Simulation summary

Compound	Space group	Method	Result
Al1 O6 Pt1 Ta1	P42nm	r2SCAN meta-GGA	electron mass m* in the basal (ab) plane 0.50 m₀; c-axis electron effective mass 0.97 m₀
RbTiTe2	C2/c	r2SCAN+rVV10	c-axis electron effective mass 0.55 m₀
H6 Mn1 O6 Sr2	P21/c	r2SCAN+U	electron effective mass at 6° from the a axis 0.43 m₀; effective electron mass m*e (⊥ to that direction) 0.44 m₀
Al1 Na3 Te3	P21/c	r2SCAN+rVV10	conduction-band effective mass along b 0.88 m₀; electron effective mass perpendicular to the ab plane 0.89 m₀; me* along a 1.7 m₀